DFT results

- hydroxylated monoclinic ZrO2(-111), with 4.5 bridging OH per nm², carrying the product of O-H* + Ru(EtCp)(dmpd) → O-Ru(EtCp)* + Hdmpd, reaction Ru(EtCp)* + H2 → RuH(EtCp)* + H* (with that H on an atom that held the fragment), 1.33 nm² cell, gas at 10 Pa: transition-state theory on r2SCAN+rVV10 (remark: not checked against measurements; a barrierless path may exist; the reference surface relaxed to a lower form; the surface rearranged as it relaxed; with estimated vibrations) log10(k_rev/s⁻¹) at 250 °C 3.9
- clean (001) surface of C54-TiSi2, reaction Hf(NMe2)4 → C8H23HfN4* + H* (by C-H scission; Hf(NMe2)4 = tetrakis(dimethylamido)hafnium) at a full inhibitor layer of 3-hexyne (bound by hexyne → C6H9* + H*; 2.6 per nm²), 1.57 nm² slab cell, gas phase at 10 Pa: transition-state theory on optB88-vdW//r2SCAN+rVV10 (remark: not checked against measurements; a product has no bond to the surface, and might desorb; the slab has a lower form; with estimated vibrations) log10(k_rev/s⁻¹) at 250 °C 10.9
- pristine W(110), reaction MoCl5 → MoCl4* + Cl* at a full inhibitor layer of C6H6 (bound by C6H6 → C6H5* + ½ H2; 2.7 per nm²), 1.48 nm² slab cell, gas phase at 10 Pa: transition-state theory on rev-vdW-DF2//r2SCAN+rVV10 (remark: not checked against measurements; each molecule is taken to wait as the bound ion; from a constrained structure, not a true saddle; the inhibitors move aside, over an unknown barrier; the rate leaves out the wait in a deeper state, so may be far too fast; the top may be a constrained point on the way into the layer; the top may be too high; with estimated vibrations) log10(k_rev/s⁻¹) at 400 °C -0.3
- amorphous Al2O3 with 7.2 OH per nm², reaction O-H* + GaCl3 → O-GaCl2* + HCl at a full inhibitor layer of (dimethylamino)trimethylsilane (bound by SiMe3(NMe2) + H* → SiC3H9* + C2H7N; 2.7 per nm²), 1.11 nm² cell, gas at 10 Pa: transition-state theory on r2SCAN+rVV10 (remark: not checked against measurements; one patch of a glass that a learned potential made; the slab has a lower form; with estimated vibrations) log10(k_rev/s⁻¹) at 250 °C 9.1, E_a for desorption of the gaseous product (Arrhenius, 250 °C) 0.26 eV, log₁₀ of the Arrhenius prefactor for desorption of the gaseous reaction product, in s⁻¹, at 250 °C 15.0
- bare TiN(100), reaction Ir(acac)3 → IrC5H7O2* + C5H7O2* + C5H7O2* (in which further bonds part too; Ir(acac)3 = tris(acetylacetonato)iridium), 1.78 nm² cell, gas at 10 Pa: transition-state theory on rev-vdW-DF2//r2SCAN+rVV10 (remark: this method missed its lab check on sticking probabilities; a structure isn't fully relaxed; other bonds change too) log10(k_rev/s⁻¹) at 250 °C -8.2
- a-MoO3 with 4.1 OH/nm² (Mo native oxide model), reaction O-H* + Ru(tmm)(CO)3 → O-Ru(CO)3(tmm·H)* (Ru(tmm)(CO)3 = tricarbonyl(trimethylenemethane)ruthenium) at a full inhibitor layer of pyridine (bound by pyridine → C5H4N* + H*; 2.0 per nm²), 1.46 nm² slab cell, gas phase at 10 Pa: transition-state theory on rev-vdW-DF2//r2SCAN+rVV10 (remark: not checked against measurements; a structure isn't fully relaxed; from a constrained structure, not a true saddle; its electronic state is in doubt; one patch of a glass that a learned potential made; with estimated vibrations) log10(k_rev/s⁻¹) at 250 °C 5.5
- bare c-TaN(100) (distorted), reaction C4H10O3P* + H2O → BuPO3H2 + OH* at a full inhibitor layer of butylphosphonic acid (bound by BuPO3H2 → PC4H10O3* + ½ H2; 5.2 per nm²), 1.54 nm² slab cell, gas phase at 10 Pa: transition-state theory on rev-vdW-DF2//r2SCAN+rVV10 (remark: r2SCAN+rVV10 missed its lab check on layers' densities and losses; other bonds change too; the ideal slab's distortion is peculiar to this cell; the reference surface relaxed to a lower form) log10(k_rev/s⁻¹) at 250 °C 10.8
- clean (110)-oriented NiAl surface, reaction Ru(dmbd)(CO)3 → Ru(dmbd)(CO)2* + CO* (Ru(dmbd)(CO)3 = tricarbonyl(2,3-dimethylbutadiene)ruthenium), 0.92 nm² slab cell, gas phase at 10 Pa: transition-state theory on r2SCAN+rVV10 (remark: this method missed its lab check on sticking probabilities; a higher saddle may lie on the way) log10(k_rev/s⁻¹) at 250 °C 4.1